Calculated properties

| formula | case | method | remark | result |
|---|---|---|---|---|
| gaseous TiEt4 | name: tetraethyltitanium | B2GP-PLYP-D3(BJ)//ωB97X-D3(BJ) | not checked against measurements | vertical ionization energy 8.59 eV; adiabatic ionization energy (the cation is rearranged) 7.42 eV; vertical electron affinity -0.04 eV; adiabatic electron affinity 0.50 eV; anion vertical detachment energy 0.76 eV |
| gaseous TeCl(OtBu) | name: (tert-butoxo)chlorotellurium | CCSD(T)//ωB97X-D3(BJ) | not checked against measurements | vertical ionization energy 8.23 eV; adiabatic ionization energy 8.10 eV; vertical electron affinity 0.30 eV; adiabatic electron affinity 1.89 eV; anion vertical detachment energy 3.26 eV |
| gaseous Mg(EtCp)F | name: (ethylcyclopentadienyl)fluoromagnesium | r2SCAN-D4//ωB97X-D3(BJ) | not checked against measurements | vertical ionization energy 8.60 eV; adiabatic ionization energy 8.23 eV; adiabatic electron affinity 0.31 eV; anion vertical detachment energy 1.03 eV |
| gaseous SiF3(OAc) | name: (acetato)trifluorosilane | CCSD(T)//ωB97X-D3(BJ) | not checked against measurements | vertical ionization energy 11.51 eV; adiabatic ionization energy 10.85 eV; adiabatic electron affinity 0.32 eV; anion vertical detachment energy 2.33 eV |
| gaseous HfCl3(OSiH3) | name: trichloro(siloxo)hafnium | r2SCAN-D4//ωB97X-D3(BJ) | not checked against measurements; this method's vertical and adiabatic electronic energies are in an impossible order, so at least one is poor | vertical ionization energy 10.60 eV; adiabatic ionization energy 10.60 eV |
| gaseous Ta(vinyl)Cl4 | name: tetrachloro(vinyl)tantalum | CCSD(T)//ωB97X-D3(BJ) | not checked against measurements | vertical ionization energy 10.56 eV; adiabatic ionization energy (the cation is rearranged) 8.98 eV; vertical electron affinity 1.98 eV; adiabatic electron affinity 2.30 eV; anion vertical detachment energy 2.51 eV |
| gaseous SnH3(hmds) | name: (bis(trimethylsilyl)amido)trihydridotin | PBE0-D3(BJ)//ωB97X-D3(BJ) | not checked against measurements | vertical ionization energy 8.21 eV; adiabatic ionization energy 7.73 eV; adiabatic electron affinity 0.16 eV; anion vertical detachment energy 1.86 eV |
| gaseous CoMe(CO)3 | name: tricarbonyl(methyl)cobalt | CCSD(T)//ωB97X-D3(BJ) | not checked against measurements; a large triples correction; a ground state's spin is unsure | vertical ionization energy 7.97 eV; adiabatic ionization energy 7.73 eV |
| gaseous AsMe2(NHtBu) | name: (tert-butylamino)dimethylarsine | CCSD(T)//ωB97X-D3(BJ) | not checked against measurements | vertical ionization energy 8.43 eV; adiabatic ionization energy 7.49 eV |
| gaseous MgCpPh | name: (cyclopentadienyl)(phenyl)magnesium | r2SCAN-D4//ωB97X-D3(BJ) | not checked against measurements | vertical ionization energy 8.04 eV; adiabatic ionization energy 7.51 eV; adiabatic electron affinity 0.22 eV; anion vertical detachment energy 0.80 eV |
| gaseous GaF3(NHMe2) | name: (dimethylamine)trifluorogallium | CCSD(T)//ωB97X-D3(BJ) | not checked against measurements | vertical ionization energy 12.26 eV; adiabatic ionization energy (the cation is in loosely held pieces) 9.71 eV; adiabatic electron affinity (the anion is in loosely held pieces) 0.26 eV; anion vertical detachment energy (the anion is in loosely held pieces) 3.58 eV |
| gaseous TeMe(OSiMe3) | name: methyl(trimethylsiloxo)tellurium | B2GP-PLYP-D3(BJ)//ωB97X-D3(BJ) | not checked against measurements | vertical ionization energy 7.77 eV; adiabatic ionization energy 7.44 eV; adiabatic electron affinity 0.83 eV; anion vertical detachment energy 2.08 eV |